the second intermediate in the aqueous cleavage of the In-O bond of InCl2(H2O)-OIn(OH)2(H2O) (a cluster model of In2O3) by H2O2 (keeping its O-O bond) (3 further explicit waters, etchant at 1 mol/L, a path on which the metal first binds the new group; at this point: with the bond whole and a new group other than water on the metal) was studied in ωB97M-V/SMD//B3LYP-D4, where its In-O Wiberg bond order (bond to the leaving group) equals 0.36, its intrinsic atomic orbital charge on the central In equals 1.30 e and its intrinsic atomic orbital charge on the leaving O equals -0.91 e.

the intermediate in the aqueous cleavage of the In-O bond of InCl2(H2O)-OIn(OH)2(H2O) (a cluster model of In2O3) by HCl (3 further explicit waters, etchant at 1 mol/L, its parts already together, a path on which the metal first binds the new group; at this point: with the bond whole and a new group other than water on the metal) was studied in ωB97M-V/SMD//B3LYP-D4, where its In-O Wiberg bond order (bond to the leaving group) equals 0.34, its intrinsic atomic orbital charge on the central In equals 1.21 e and its intrinsic atomic orbital charge on the leaving O equals -0.90 e.

the intermediate in the aqueous cleavage of the In-O bond of In(OH)2(H2O)-OZn(OH)(H2O)2 (a cluster model of an oxide of In, Ga, Zn or Sn, such as IGZO or ITO) by HF (3 further explicit waters, etchant at 1 mol/L, a path on which the metal first binds the new group; at this point: with the bond whole and a new group other than water on the metal) was studied in ωB97M-V/SMD//B3LYP-D4, where its In-O Wiberg bond order (bond to the leaving group) equals 0.38, its intrinsic atomic orbital charge on the central In equals 1.60 e, its intrinsic atomic orbital charge on the leaving O equals -0.98 e and its In-F Wiberg bond order (new bond) equals 0.44.